Computed values

Q: What does MACE-MPA-0 (machine-learned potential) give for LaNi2Zn (space group P63/mmc)?
A: The formation energy per atom is -0.34 eV/atom.

Task: estimate the SevenNet-0 (machine-learned potential) result for RuSrBaO₄ (space group I4mm) (biaxial ε∥ = -1.5%, (001) plane).
Answer: volume per atom 14.8 Å^3/atom

Task: estimate the SevenNet-0 (machine-learned potential) result for an atomically thin sheet of VS₂ (vanadium disulfide) (in-plane uniaxial ε = +0.75%, ⊥ shortest lattice translation).
Answer: lowest zone-center optical phonon frequency (negative if imaginary) 88.63 cm⁻¹

Q: What does DFT-r2SCAN give for rutile ferrous fluoride (biaxial ε∥ = +1%, (001) plane)?
A: The theoretical VBM–CBM gap is 1.17 eV.

Task: estimate the PW91 result for ordered CdSe₀.₂₅Te₀.₇₅ (space group Cm) (biaxial ε∥ = +1.2%, (100) plane).
Answer: CBM effective mass 0.05 m_0

Task: estimate the SevenNet-0+D3(BJ) (machine-learned potential) result for epsilon-indium monoselenide.
Answer: lowest zone-center optical phonon frequency (negative if imaginary) 11.35 cm⁻¹

Q: What does DFT-PBEsol give for CaMgZn4As4 (space group P2/m) (+1.5% shear strain between [100] and [010]) (remark: without LO-TO splitting)?
A: The highest optical phonon frequency at Γ is 232 cm⁻¹.

Task: estimate the TPSS result for delta-niobium mononitride.
Answer: DOS within ~0.2 eV of EF 0.473 states/eV per atom and ⟨vF⟩ 8.393 10⁵ m/s

Q: What does WC give for ordered Ta₀.₅Nb₀.₅C (space group P6̄m2) ((0001) plane strained biaxially by +1.5%, remaining dimensions unchanged)?
A: The DOS within ~0.2 eV of EF is 0.862 states/eV per atom, the E(ε) − E(0) is 9.800 meV atom⁻¹ and the ⟨σ∥⟩ (tension positive) is 9.652 GPa.

Task: estimate the DFT-r2SCAN result for In₉Co₂K (space group P6/mmm) (biaxial ε∥ = +1.5%, (101̄0) plane).
Answer: DOS within ~0.4 eV of EF 0.333 states/eV per atom, E(ε) − E(0) 3.196 meV atom⁻¹ and ⟨σ∥⟩ (tension positive) 1.442 GPa

Q: What does DFT-PBEsol give for Ti₂WHfO₈ (space group Cmmm)?
A: The net magnetization is 0.10 μ_B/atom.

Q: What does DFT-r2SCAN give for FeCoMn2B4 (space group Pm)?
A: The DOS within ~0.2 eV of EF is 0.405 states/eV per atom, the spin polarisation in the vicinity of the Fermi level is -52.19 % and the largest atomic spin magnetic moment is 1.874 Bohr magnetons.

Q: What does EAM (force field) give for ordered W₀.₅Mo₀.₅ (space group Cmmm) (biaxial ε∥ = +1%, (010) plane) (remark: without LO-TO splitting)?
A: The highest optical phonon frequency at Γ is 258 cm⁻¹.

Task: estimate the CHGNet 0.3.0 (machine-learned potential) result for B2 AgSc (space group Pm3̄m).
Answer: bulk modulus 63 GPa

Q: What does DFT-PBE give for ordered Hf₀.₂₅Zr₀.₇₅O₂ (space group Pmm2)?
A: The theoretical VBM–CBM gap is 4.14 eV.

Task: estimate the PET-OMAD-S (machine-learned potential) result for Ge6Sn2Se7Te (space group Pm).
Answer: volume per atom 23.7 Å^3/atom